Calculations on a (100) slab of Na2SrSnSe4 [I-42m] with r2SCAN+rVV10 yield an EA (semi-local DFT) of 3.92 eV and an ionisation energy I at the semilocal level of 6.33 eV.
Calculations on a (110) slab of La3AlO6 [Cmc2_1] with r2SCAN+rVV10 yield an EA (semi-local DFT) of 0.34 eV and an ionisation energy I at the semilocal level of 5.02 eV.
With r2SCAN+rVV10, we obtain for the (100) surface of Y3Ge6N11 [P4bm] (remark: the crystal distorts in a learned potential) an EA (semi-local DFT) of 1.40 eV and an ionisation energy I at the semilocal level of 4.61 eV.
With r2SCAN+rVV10, we obtain for the (001) surface of TiNF [Pmmn] an EA (semi-local DFT) of 5.65 eV and an ionisation energy I at the semilocal level of 6.61 eV.
With r2SCAN+rVV10, we obtain for the (110) surface of Nd3Au3Bi4 [I-43d] (remark: about 0.3 eV less on a face of like energy; 4f levels left out) an EA (semi-local DFT) of 4.00 eV and an ionisation energy I at the semilocal level of 4.59 eV.
With r2SCAN, we obtain for a (011) slab of Ti2ON2 [P1] (remark: about 0.9 eV less on a face of like energy; a learned potential puts a cut that couldn't be used 0.44 J/m² lower) an EA (semi-local DFT) of 4.74 eV and an ionisation energy I at the semilocal level of 6.11 eV.
With r2SCAN+rVV10, we obtain for a (001) slab of Ruddlesden–Popper Sr3Ti2O7 an EA (semi-local DFT) of 1.68 eV and an ionisation energy I at the semilocal level of 4.04 eV.
Calculations on a (100) slab of Cu2SnTe2S [Cmc2_1] with r2SCAN+rVV10 yield an EA (semi-local DFT) of 4.43 eV and an ionisation energy I at the semilocal level of 4.58 eV.
Calculations on a (0001) slab of ilmenite sodium niobate with r2SCAN yield an EA (semi-local DFT) of 0.98 eV and an ionisation energy I at the semilocal level of 5.64 eV.
With r2SCAN+rVV10, we obtain for a (0001) slab of 4H-tin disulfide an EA (semi-local DFT) of 5.45 eV and an ionisation energy I at the semilocal level of 6.87 eV. In experiments on SnS2 (P-3m1), the electron affinity is 4.16 eV (single crystal, 300 K, slight surface contamination, possible band bending, XPS and IPES) and the ionisation energy is 6.44 eV (single crystal, 300 K, slight surface contamination, possible band bending, XPS).
Calculations on a (100) slab of ordered Cd0.5Zn0.5S [P-4m2] with r2SCAN+rVV10 yield an EA (semi-local DFT) of 4.31 eV and an ionisation energy I at the semilocal level of 6.22 eV.
Calculations on the (010) surface of Cd2SnO4 [Pbam] with r2SCAN yield an EA (semi-local DFT) of 5.15 eV and an ionisation energy I at the semilocal level of 6.27 eV.
Calculations on a (0001) slab of ordered InTe0.5S0.5 [P3m1] with r2SCAN+rVV10 (remark: from the mean of two unlike faces) yield an EA (semi-local DFT) of 4.04 eV and an ionisation energy I at the semilocal level of 4.88 eV.
With r2SCAN+rVV10, we obtain for the (101) surface of CoSi3P3 [P21] an EA (semi-local DFT) of 4.17 eV and an ionisation energy I at the semilocal level of 5.66 eV.
With r2SCAN+rVV10, we obtain for the (01-12) surface of MnReF6 [R-3] an EA (semi-local DFT) of 4.55 eV and an ionisation energy I at the semilocal level of 7.11 eV.
Calculations on a (001) slab of Ba3Si2As4 [C2/c] with r2SCAN yield an EA (semi-local DFT) of 2.81 eV and an ionisation energy I at the semilocal level of 3.86 eV.
With r2SCAN, we obtain for the (101) surface of BaS3 [P-421m] (remark: about 1.3 eV more on a face of like energy) an EA (semi-local DFT) of 2.85 eV and an ionisation energy I at the semilocal level of 4.63 eV.
Calculations on a (001) slab of CdC6O4N10H8 [C2/c] with r2SCAN+rVV10 yield an EA (semi-local DFT) of 1.18 eV and an ionisation energy I at the semilocal level of 5.78 eV.
With r2SCAN+rVV10, we obtain for a (110) slab of zinc-blende gallium arsenide [F-43m] an EA (semi-local DFT) of 3.92 eV and an ionisation energy I at the semilocal level of 5.11 eV. In experiments on it, the electron affinity is 4.07 eV (single crystal, (110) face, photoelectric threshold minus gap) and the ionisation energy is 5.5 eV (zinc blende, single crystal, (110) face, cleaved in UHV).
With r2SCAN+rVV10, we obtain for a (110) slab of CaCdSiSe4 [Ama2] an EA (semi-local DFT) of 3.65 eV and an ionisation energy I at the semilocal level of 5.97 eV.
Calculations on the (110) surface of Bi4O7 [P-1] with r2SCAN+rVV10 yield an EA (semi-local DFT) of 3.40 eV and an ionisation energy I at the semilocal level of 4.90 eV.
With r2SCAN+rVV10, we obtain for a (210) slab of Cd4MnSeS4 [I-4] an EA (semi-local DFT) of 4.59 eV and an ionisation energy I at the semilocal level of 5.72 eV.
Calculations on the (001) surface of beta-Sr2SiO4 [P21/c] with r2SCAN+rVV10 (remark: about 1.3 eV more on a face of like energy) yield an EA (semi-local DFT) of -0.92 eV and an ionisation energy I at the semilocal level of 4.51 eV.
Calculations on a (10-11) slab of Sr5V3O13 [P6_3/m] with r2SCAN+rVV10 (remark: a learned potential puts a cut that couldn't be used 0.10 J/m² lower) yield an EA (semi-local DFT) of 4.37 eV and an ionisation energy I at the semilocal level of 6.25 eV.
Calculations on a (201) slab of brannerite-type cobalt metavanadate with r2SCAN+rVV10 yield an EA (semi-local DFT) of 6.16 eV and an ionisation energy I at the semilocal level of 7.50 eV.
Calculations on a (11-20) slab of CsCd(NO3)Br2 [P6_3/mmc] with r2SCAN+rVV10 yield an EA (semi-local DFT) of 3.20 eV and an ionisation energy I at the semilocal level of 7.01 eV.
With r2SCAN+rVV10, we obtain for a (010) slab of gallium(III) telluride [Cc] an EA (semi-local DFT) of 3.97 eV and an ionisation energy I at the semilocal level of 4.88 eV.
With r2SCAN+rVV10, we obtain for a (100) slab of K3SbTe3 [P2_13] an EA (semi-local DFT) of 2.55 eV and an ionisation energy I at the semilocal level of 4.51 eV.
Calculations on the (010) surface of Sc2OSe2 [C2/m] with r2SCAN (remark: about 1.2 eV more on a face of like energy) yield an EA (semi-local DFT) of 3.53 eV and an ionisation energy I at the semilocal level of 4.94 eV.
With r2SCAN+rVV10, we obtain for a (10-11) slab of BaCd2Cl6 [P-31m] an EA (semi-local DFT) of 3.26 eV and an ionisation energy I at the semilocal level of 7.90 eV.
Calculations on the (001) surface of Bi2OSe2 [P4/nmm] with r2SCAN+rVV10 yield an EA (semi-local DFT) of 4.55 eV and an ionisation energy I at the semilocal level of 5.52 eV.
Calculations on a (010) slab of Cs2CdTe2 [Ibam] with r2SCAN+rVV10 yield an EA (semi-local DFT) of 1.17 eV and an ionisation energy I at the semilocal level of 3.76 eV.